DFT results

Q: What does PBE+D2 give for S incorporated on the N sublattice (S_{N}) in Sc₃NTe₃ (P-62m) (site fraction 1/4)?
A: The density of states N(E) averaged over approximately EF ± 0.4 eV is 0.254 states/eV per atom.

Q: What does PET-MAD-S 1.6 (machine-learned potential) give for the (001) surface plane of Ta₂VC₃ (Immm) (9.1 Å thick)?
A: The surface energy σ is 3.60 J/m².

Q: What does DFT (PBEsol) give for Pb incorporated on the In sublattice (Pb_{In}) in InGaMgO₄ (R3m) (site fraction 1/4) (remark: doubtful)?
A: The net μ_spin per cell is 0.125 μB and the largest atomic spin magnetic moment is 0.019 μB.

As measured, Al2O3 (amorphous) has an electron affinity of 3 eV.
Task: estimate the DFT (PBE) result for the (001) surface plane of θ-Al₂O₃ (5.5 Å thick).
Answer: CBM depth below vacuum 3.57 eV

Task: estimate the DFT (PBE) result for Ga₂AlAs₃ (P3m1).
Answer: cell parameter a 4.072 Å, lattice parameter c 9.967 Å, crystal density 4.540 g/cm³, nearest-neighbor distance averaged over all atoms 2.490 Å and closest atom–atom distance 2.485 Å

Q: What does HSE06@PBE give for the (001) surface plane of HT-clinoenstatite MgSiO₃ (9.8 Å thick)?
A: The VBM depth below vacuum is 7.53 eV.

Q: What does r2SCAN meta-GGA give for a two-dimensional (2D) nanosheet of SnS₂?
A: The VBM depth below vacuum is 7.07 eV.

Q: What does DFT (PBE) give for the (010) surface of TiNbSi4 (P21/m) (3.6 Å film)?
A: The theoretical band gap is 0.00 eV.

Q: What does LAK give for a (110)-oriented slab of Si₂N₂O (approximately 9 Å thick, with P on the outermost N sites)?
A: The CBM depth below vacuum is 3.65 eV.

Task: estimate the r2SCAN meta-GGA result for the (11-20) surface plane of In₂PAs (R-3m) (7.8 Å thick).
Answer: density of states N(E) averaged over approximately EF ± 0.2 eV 0.357 states/eV per atom

Q: What does DFT (PBEsol) give for the (001) surface plane of FeTi₂S₄ (C2/m) (10.1 Å thick)?
A: The density of states N(E) averaged over approximately EF ± 0.2 eV is 0.529 states/eV per atom.

Q: What does DFT (PBEsol) give for Ta incorporated on the W sublattice (Ta_{W}) (site 2 of 2) in WMoSi₄ (P2) (site fraction 1/6)?
A: The substitution energy is -0.53 eV.

Task: estimate the HSE06@PBE result for TaNbMo2O11 (R3m).
Answer: theoretical band gap 4.18 eV

Task: estimate the DFT-LDA result for Ag₂MnSiO₄ (P-3m1) ((0001) biaxial strain ε∥ = +3%, ordered-cell indexing).
Answer: density of states N(E) averaged over approximately EF ± 0.4 eV 0.231 states/eV per atom, spin polarization P close to the Fermi level -53.39 % and largest atomic spin magnetic moment 2.567 μB

Task: estimate the DFT (PBEsol) result for a neutral C vacancy (V_{C}) (site 1 of 6) in C₃Si₂ (R3m) (supercell size: 40 atoms, chemical potential limit: Si-rich).
Answer: formation enthalpy 3.43 eV

Q: What does HSE06@PBE give for Ca3NAs (Pnma)?
A: The theoretical band gap is 1.93 eV.